r²SCAN predicts that an In atom (bonded to 5 O; 3.05 Å from the defect) at interstitial H (charge -1; as a hydroxyl; nearest metals Zn at 2.3 Å, Zn at 2.6 Å, In at 2.9 Å, In at 3.0 Å and In at 3.3 Å) in amorphous InGaZnO4 of low density (5.24 g/cm³) (remark: not checked against measurements; a learned potential made the glass; metals trap two of the electrons, and in HSE06 such forms are almost never as stable as charge +1; without the cell's charged background, about 0.2 eV higher per unit of positive charge; with the core hole its sign may differ) has an In 1s binding energy shift in the initial-state approximation, relative to the In mean in the pristine film of -0.22 eV and an initial-state contribution to the In 1s binding energy shift, referenced to the same atom with no defect present of 0.17 eV.